Within HSE06, Mg2Zn2Al (space group P4/mbm) is found to have a D(E) averaged from about 0.2 eV below to about 0.2 eV above EF of 0.324 states/eV per atom.

Within PBEsol+DMFT, the (101) surface plane of Co4LaCaAs4 (space group #123) (thickness t = 7.4 Å) is found to have a computed Eg of 0.00 eV.

Within MVS, CoRuY2Si2 (space group #115) is found to have a D(E) averaged from about 0.4 eV below to about 0.4 eV above EF of 0.555 states/eV per atom.

Within LDA, the W_{Ru}[0] defect in Ir3Ru3W2 (space group #187) (supercell of 24 atoms) is found to have a D(E) averaged from about 0.4 eV below to about 0.4 eV above EF of 0.645 states/eV per atom.

The (100) surface plane of AgAu2Mn (space group #119) (thickness t = 4.0 Å) was studied in HSE06 (remark: doubtful: it includes the strain energy of another functional's geometry), where its surface energy per unit area equals 1.07 J m-2.

Within HSE06, the Bi_{In} defect in thortveitite-type In2Si2O7 (site fraction 1/6) is found to have a substitution energy E_sub of 1.39 eV.

The (110) surface plane of IrV2Ti (space group #40) (thickness t = 9.8 Å) was studied in MS0, where its electron work function equals 4.05 eV.

The (11-20) surface plane of ZnAgAu2 (space group #166) (thickness t = 8.6 Å) was studied in r2SCAN (remark: doubtful), where its D(E) averaged from about 0.2 eV below to about 0.2 eV above EF equals 0.260 states/eV per atom.